First-principles data

When rhombohedral Sr2ScBiO6 [R-3] is calculated with HSE06, the electron band mass is 0.61 mₑ.
When In2SnSiO6 [P31m] is calculated with HLE16, the electron band mass is 0.29 mₑ.
When orthorhombic Na2CdBr2Cl2 [Cmmm] is calculated with vdW-DF-C09, the electron band mass is 0.35 mₑ.
When tetragonal Ba2AsH [P4/nmm] is calculated with mBJ, the electron band mass is 0.51 mₑ.
We ran PBEsol on trigonal SrAl2Ge2O8 [P-3] and found that its electron band mass is 0.44 mₑ.
When CsK2Cl3 [Immm] is calculated with r2SCAN, the electron band mass is 0.45 mₑ.
When triclinic Sn5GeSi6N16 [P1] is calculated with HSE06, the electron band mass is 0.36 mₑ.
We ran PBEsol on Cs2KMoBr4Cl2 [I4/mmm] (remark: doubtful) and found that its electron band mass is 1.55 mₑ.
We ran OFR2 on orthorhombic Cu4Cd2TiSnSe4Te4 [Amm2] (remark: doubtful: the gap is so narrow that the bands may be inverted) and found that its electron band mass is 0.08 mₑ.
We ran PBEsol on cubic BaSrLaFeO6 [F-43m] (remark: not the ground state) and found that its electron band mass is 0.95 mₑ.
When monoclinic RaPtBr3Cl3 [Cm] is calculated with PBEsol (remark: doubtful), the electron band mass is 0.44 mₑ.
We ran PBEsol on orthorhombic KLi2Sb [Pmmn] and found that its electron band mass is 0.25 mₑ.
We ran PBEsol on tetragonal Sn2ZrTiO6 [I4mm] (remark: doubtful) and found that its electron band mass is 0.32 mₑ.
When Ge3Se2O4 [P1] is calculated with PBEsol, the electron band mass is 0.32 mₑ.
When w-aluminium nitride is calculated with PBEsol, the electron band mass is 0.30 mₑ.
We ran HSE06+D3 on a sheet of γ-indium(II) selenide [R3m] (2-layer stack) and found that its electron band mass is 0.17 mₑ.